Calculated properties

According to r²SCAN, Sn5Al3Ir8Ta8Li3 (space group Pmm2, No. 25) has a formation enthalpy of -0.68 eV atom⁻¹. At the r²SCAN level, 2H-CaGe2 shows a formation enthalpy of -0.56 eV atom⁻¹.